Simulation summary

formula	case	functional	remark	result
gaseous SbS	name: antimony monosulfide	ωB97M-V//ωB97X-D3(BJ)	not checked against measurements	first vertical ionization energy 7.79 eV; ionization energy (adiabatic) 7.74 eV; vertical first electron affinity 1.62 eV; adiabatic electron affinity Eea 1.76 eV; first VDE of the corresponding monoanion 1.84 eV
gaseous Ag(CNMe)	name: (methyl isocyanide)silver	r2SCAN-D4//ωB97X-D3(BJ)	not checked against measurements	first vertical ionization energy 5.94 eV; ionization energy (adiabatic) 5.65 eV; vertical first electron affinity 0.25 eV; adiabatic electron affinity (optimised anion fragmented but still loosely held together) 1.22 eV; vertical detachment energy of the anion (weakly bound fragments) 1.66 eV
gaseous SnH2Me	name: dihydrido(methyl)tin	r2SCAN-D4//ωB97X-D3(BJ)	not checked against measurements	first vertical ionization energy 8.00 eV; ionization energy (adiabatic) 7.22 eV; vertical first electron affinity 1.02 eV; adiabatic electron affinity Eea 1.67 eV; first VDE of the corresponding monoanion 2.05 eV
gaseous MgH(OMe)	name: hydrido(methoxo)magnesium	CCSD(T)//ωB97X-D3(BJ)	not checked against measurements	first vertical ionization energy 9.77 eV; ionization energy (adiabatic) 9.30 eV; adiabatic electron affinity Eea 0.18 eV; first VDE of the corresponding monoanion 0.75 eV
gaseous ReBr2	name: rhenium dibromide	ωB97M-V//ωB97X-D3(BJ)	not checked against measurements	first vertical ionization energy 9.19 eV; ionization energy (adiabatic) 8.73 eV; vertical first electron affinity 2.47 eV; adiabatic electron affinity Eea 2.49 eV; first VDE of the corresponding monoanion 2.51 eV
gaseous SiH2(iBu)	name: dihydrido(isobutyl)silicon	r2SCAN-D4//ωB97X-D3(BJ)	not checked against measurements	first vertical ionization energy 8.00 eV; ionization energy (adiabatic) 6.82 eV; vertical first electron affinity 0.50 eV; first VDE of the corresponding monoanion 1.58 eV
gaseous InF2(NH2)	name: amidodifluoroindium	B2GP-PLYP-D3(BJ)//ωB97X-D3(BJ)	not checked against measurements	first vertical ionization energy 10.76 eV; ionization energy (adiabatic) 9.79 eV; vertical first electron affinity 0.67 eV; adiabatic electron affinity Eea 1.65 eV; first VDE of the corresponding monoanion 2.88 eV
gaseous GeH3(NH2)	name: aminogermane	PBE0-D3(BJ)//ωB97X-D3(BJ)	not checked against measurements	first vertical ionization energy 9.62 eV; ionization energy (adiabatic) 8.95 eV
gaseous HfCl3(NSi2H6)	name: trichloro(disilylamido)hafnium	B2GP-PLYP-D3(BJ)//ωB97X-D3(BJ)	not checked against measurements	first vertical ionization energy 10.32 eV; ionization energy (adiabatic) 9.58 eV; vertical first electron affinity 0.09 eV; adiabatic electron affinity Eea 0.87 eV; first VDE of the corresponding monoanion 2.17 eV
gaseous HfCl2(OtBu)	name: (tert-butoxo)dichlorohafnium	r2SCAN-D4//ωB97X-D3(BJ)	not checked against measurements	first vertical ionization energy 7.29 eV; ionization energy (adiabatic) 6.92 eV; vertical first electron affinity 0.72 eV; adiabatic electron affinity Eea 0.74 eV; first VDE of the corresponding monoanion 0.86 eV
gaseous Zn(iPr)2	name: diisopropylzinc	CCSD(T)//ωB97X-D3(BJ)	-	first vertical ionization energy 8.20 eV
gaseous GeMe(OMe)	name: methoxo(methyl)germanium	r2SCAN-D4//ωB97X-D3(BJ)	not checked against measurements	first vertical ionization energy 8.42 eV; ionization energy (adiabatic) 8.07 eV; vertical first electron affinity 0.31 eV; adiabatic electron affinity Eea 0.51 eV; first VDE of the corresponding monoanion 0.64 eV
gaseous HfCl4(NH3)	name: amminetetrachlorohafnium	r2SCAN-D4//ωB97X-D3(BJ)	not checked against measurements	first vertical ionization energy 10.37 eV; ionization energy (adiabatic) 9.80 eV; vertical first electron affinity 0.40 eV; adiabatic electron affinity Eea 0.72 eV; first VDE of the corresponding monoanion 1.62 eV
gaseous CoI3	name: cobalt triiodide	CCSD(T)//ωB97X-D3(BJ)	not checked against measurements	first vertical ionization energy 8.95 eV; adiabatic ionization energy (rearranged cation) 8.64 eV; adiabatic electron affinity Eea 4.26 eV
gaseous MoCpMe(CO)	name: carbonyl(cyclopentadienyl)(methyl)molybdenum	PBE0-D3(BJ)//ωB97X-D3(BJ)	not checked against measurements; a ground state's spin is unsure	first vertical ionization energy 6.97 eV; ionization energy (adiabatic) 6.23 eV; vertical first electron affinity 1.01 eV; adiabatic electron affinity Eea 1.23 eV
gaseous SiH2(PH3)	name: dihydrido(phosphine)silicon	CCSD(T)//ωB97X-D3(BJ)	not checked against measurements	first vertical ionization energy 8.08 eV; ionization energy (adiabatic) 7.41 eV; adiabatic electron affinity Eea 0.10 eV; first VDE of the corresponding monoanion 0.80 eV
gaseous POCl2	name: dichlorooxophosphorus	CCSD(T)//ωB97X-D3(BJ)	not checked against measurements	first vertical ionization energy 9.98 eV; ionization energy (adiabatic) 8.84 eV; vertical first electron affinity 2.65 eV; adiabatic electron affinity Eea 3.67 eV; first VDE of the corresponding monoanion 4.39 eV
gaseous TeCl2	name: tellurium dichloride	CCSD(T)//ωB97X-D3(BJ)	not checked against measurements	first vertical ionization energy 8.85 eV; ionization energy (adiabatic) 8.82 eV; vertical first electron affinity 0.82 eV; first VDE of the corresponding monoanion 3.71 eV
gaseous ZnH(OiPr)	name: hydrido(isopropoxo)zinc	B2GP-PLYP-D3(BJ)//ωB97X-D3(BJ)	not checked against measurements	first vertical ionization energy 9.54 eV; ionization energy (adiabatic) 9.12 eV
gaseous Mo(vinyl)F5	name: pentafluoro(vinyl)molybdenum	PBE0-D3(BJ)//ωB97X-D3(BJ)	not checked against measurements	first vertical ionization energy 11.11 eV; adiabatic ionization energy (rearranged cation) 8.33 eV; vertical first electron affinity 3.01 eV; adiabatic electron affinity Eea 3.59 eV; first VDE of the corresponding monoanion 4.01 eV
gaseous SnCl3(O2CH)	name: trichloro(formato)tin	PBE0-D3(BJ)//ωB97X-D3(BJ)	not checked against measurements	first vertical ionization energy 11.24 eV; adiabatic ionization energy (rearranged cation) 10.29 eV; vertical first electron affinity 1.08 eV; adiabatic electron affinity Eea 2.45 eV; first VDE of the corresponding monoanion 3.77 eV
gaseous GeCl	name: chlorogermylidyne radical	ωB97M-V//ωB97X-D3(BJ)	not checked against measurements	first vertical ionization energy 7.43 eV; ionization energy (adiabatic) 7.31 eV; vertical first electron affinity 1.05 eV; adiabatic electron affinity Eea 1.22 eV; first VDE of the corresponding monoanion 1.36 eV
gaseous ZnMe(SH)	name: methyl(sulfanyl)zinc	PBE0-D3(BJ)//ωB97X-D3(BJ)	not checked against measurements	first vertical ionization energy 9.41 eV; ionization energy (adiabatic) 9.25 eV; adiabatic electron affinity Eea 0.08 eV; first VDE of the corresponding monoanion 0.94 eV
gaseous CFClBrI	name: bromochlorofluoroiodomethane	PBE0-D3(BJ)//ωB97X-D3(BJ)	-	first vertical ionization energy 9.70 eV; ionization energy (adiabatic) 9.54 eV
gaseous Ir(chd)	name: (1,3-cyclohexadiene)iridium	ωB97M-V//ωB97X-D3(BJ)	not checked against measurements	first vertical ionization energy 6.11 eV; ionization energy (adiabatic) 5.97 eV; vertical first electron affinity 0.49 eV; adiabatic electron affinity Eea 0.69 eV; first VDE of the corresponding monoanion 0.77 eV
gaseous SnMeF2	name: difluoro(methyl)tin	PBE0-D3(BJ)//ωB97X-D3(BJ)	not checked against measurements	first vertical ionization energy 9.33 eV; ionization energy (adiabatic) 8.35 eV; vertical first electron affinity 2.24 eV; adiabatic electron affinity Eea 2.75 eV; first VDE of the corresponding monoanion 3.05 eV
gaseous TaF4(NH2)	name: amidotetrafluorotantalum	ωB97M-V//ωB97X-D3(BJ)	not checked against measurements	first vertical ionization energy 11.34 eV; ionization energy (adiabatic) 10.02 eV; vertical first electron affinity 0.29 eV; adiabatic electron affinity Eea 0.81 eV; first VDE of the corresponding monoanion 1.48 eV
gaseous MgH(OEt)	name: ethoxohydridomagnesium	PBE0-D3(BJ)//ωB97X-D3(BJ)	not checked against measurements	first vertical ionization energy 9.26 eV; ionization energy (adiabatic) 8.77 eV; adiabatic electron affinity Eea 0.35 eV; first VDE of the corresponding monoanion 0.90 eV
gaseous TeOF4	name: tetrafluorooxotellurium	r2SCAN-D4//ωB97X-D3(BJ)	not checked against measurements	first vertical ionization energy 12.56 eV; ionization energy (adiabatic) 11.72 eV; vertical first electron affinity 2.19 eV; first VDE of the corresponding monoanion 4.94 eV
gaseous Mo(NtBu)2Me	name: bis(tert-butylimido)(methyl)molybdenum	ωB97M-V//ωB97X-D3(BJ)	not checked against measurements	first vertical ionization energy 6.94 eV; ionization energy (adiabatic) 6.57 eV; vertical first electron affinity 0.90 eV
gaseous WO2Et2	name: diethyldioxotungsten	r2SCAN-D4//ωB97X-D3(BJ)	not checked against measurements	first vertical ionization energy 9.62 eV; adiabatic ionization energy (rearranged cation) 9.14 eV; vertical first electron affinity 0.53 eV; adiabatic electron affinity Eea 1.07 eV; first VDE of the corresponding monoanion 1.75 eV
gaseous NbO(OH)3	name: trihydroxooxoniobium	PBE0-D3(BJ)//ωB97X-D3(BJ)	not checked against measurements	first vertical ionization energy 11.35 eV; ionization energy (adiabatic) 10.19 eV; adiabatic electron affinity Eea 0.15 eV; first VDE of the corresponding monoanion 1.33 eV